DFT results

HSE06 on r²SCAN geometries run on amorphous multicomponent oxide with In, Ga and Zn cations in a mole ratio of 1:3:6, Zn atom (bonded to 4 O; to 5 O without the defect; 3.89 Å from the defect) at an O vacancy holding one H (charge -1; as H on metal; the missing O was bonded to 1 Ga and 3 Zn; nearest metals Ga at 1.8 Å, Zn at 1.9 Å, Zn at 2.2 Å, Zn at 2.6 Å and Zn at 3.3 Å) (remark: such values missed their lab check; a learned potential made the glass; metals trap two of the electrons, and in HSE06 such forms are almost never as stable as charge +1) finished: ⁶⁷Zn quadrupole coupling C_Q (eQV_zz/h) = -17.5 MHz
r²SCAN ΔSCF on HSE06 geometries run on amorphous HfO2 on amorphous SiO2, Si atom (bonded to 4 O at 1.59 to 1.71 Å; 2.1 Å from the defect's centre; 1.6 Å into the amorphous SiO2 from the interface) at an O vacancy (charge +2; 0.3 Å into the amorphous HfO2 from the interface) in a stack (remark: atoms' shifts narrowly missed their lab check; one small model of the interface; includes a wider rearrangement of the stack; atoms move off their sites; the frozen core made Si's shifts 12% too large in test molecules) finished: Si 2p BE shift (reference: mean peak position inside the amorphous SiO₂, defect absent) = 1.51 eV
r2SCAN run on amorphous Ga-Zn oxide (Ga:Zn = 1:1), Zn atom (bonded to 4 O; 2.67 Å from the defect) at interstitial H (charge -1; as a hydroxyl; nearest metals Ga at 2.4 Å, Zn at 2.4 Å, Zn at 2.7 Å, Zn at 3.1 Å and Zn at 3.2 Å) (remark: such values missed their lab check; a learned potential made the glass; metals trap two of the electrons, and in HSE06 such forms are almost never as stable as charge +1; includes a lasting rearrangement of the glass) finished: ⁶⁷Zn quadrupole coupling C_Q (eQV_zz/h) = -23.4 MHz, quadrupolar asymmetry parameter ηQ = 0.27
PBEsol run on AlRu (Pm-3m), relaxed [111] tensile loading at a fixed hydrostatic pressure of 4 GPa, with the pressurized crystal as the stress and strain reference (remark: not checked against measurements; in r2SCAN an instability sets in before the peak) finished: ideal tensile strength σ_ideal at the first Cauchy stress maximum = 26.3 GPa, engineering tensile strain at peak stress = 17.5 %
r2SCAN run on amorphous multicomponent oxide with In, Ga and Zn cations in a mole ratio of 5:1:6, Zn atom (with a share of the trapped electrons; neighbours O at 1.92, 2.03 and 2.11 Å; nearest metal In at 2.56 Å; 1.76 Å from the defect) at an O vacancy holding one H (charge -1; as H on metal; the missing O was bonded to 2 In and 2 Zn; nearest metals Zn at 1.8 Å, In at 2.0 Å, Zn at 2.3 Å, In at 2.7 Å and In at 3.7 Å) (remark: not checked against measurements; a learned potential made the glass; it may ionize in a larger cell; metals trap two of the electrons, and in HSE06 such forms are almost never as stable as charge +1; without the cell's charged background, about 0.2 eV higher per unit of positive charge; with the core hole its sign may differ) finished: Zn 1s binding energy shift without final-state effects, relative to the Zn average in the defect-free film = 0.63 eV, change in the atom's initial-state Zn 1s binding energy on introducing the defect = 0.62 eV
HSE06 on r²SCAN geometries run on amorphous InGaZnO₄ generated with a cooling rate of 3 K/ps, O atom (bonded to 2 In and 1 Zn; 3.36 Å from the defect) at an O vacancy holding one H (charge +1; as H on metal; the missing O was bonded to 1 In, 1 Ga and 2 Zn; nearest metals Zn at 1.8 Å, In at 2.2 Å, Zn at 2.3 Å, Zn at 3.0 Å and Ga at 3.1 Å) (remark: such values missed their lab check; a learned potential made the glass) finished: ¹⁷O quadrupolar coupling constant C_Q = 4.62 MHz
PBE0-D3(BJ) run on the gas-phase reaction Ni(Me-amd)2 → NiH(Me-amd) + CH3NC(CH3)NCH2, Me-amd: N,N'-dimethylacetamidinate (remark: not checked against measurements; a ground state's spin is unsure) finished: 298 K enthalpy of reaction = 274.7 kJ mol⁻¹, ΔrS(298 K, 1 bar) = 218 J/(mol K)
HSE06-D3(BJ) on r²SCAN+rVV10 geometries run on one H2 molecule on free-standing graphene with a Stone-Wales defect (remark: r2SCAN+rVV10 missed its lab check on the few such cases measured) finished: ΔE_ads in the physisorption well (negative when bound) = -0.054 eV
r²SCAN+rVV10 run on clean W(110) surface, reaction HfCl4 → HfCl3* + Cl* at a full inhibitor layer of benzaldehyde (bound by benzaldehyde → C7H5O* + ½ H2; 2.0 per nm²), less one molecule per cell,, 1.48 nm² supercell finished: partial charge of the reacting W atom at the transition state from Bader analysis = 0.12 e, partial charge of the reacting Hf atom at the transition state from Bader analysis = 1.91 e, partial charge of the reacting Cl atom at the transition state from Bader analysis = -0.68 e
LDA run on rutile-structured TiO₂ with 1 magnesium substituted for titanium and 1 missing oxygen atom per 8 formula units, most stable configuration found, (001)-oriented film, -2% in-plane biaxial strain, Cm symmetry, axes of the ideal rutile cell, a ≤ b (remark: not checked against measurements) finished: a-axis lattice constant = 4.474 Å, unit-cell dimension b = 4.474 Å, unit-cell dimension c = 2.995 Å, V/f.u. = 29.97 Å^3, largest departure of a unit-cell angle from 90° = 1.5 °
PBEsol on HSE06 geometries run on Si, Yᵢ, charge +1, spin 1, about C3v symmetry, nucleus: Si with 4 Si at 2.35 to 2.36 Å, 5.99 Å from the atom with the most spin, mean of 3 alike (remark: the ground state is unsure) finished: Voronoi spin population of the atom = 0.008 electrons
r²SCAN-D4//ωB97X-D3(BJ) run on gas-phase dissociation Mo(NtBu)Me2 → MoMe2 + NtBu (remark: not checked against measurements) finished: ΔE_diss(0 K) = 4.34 eV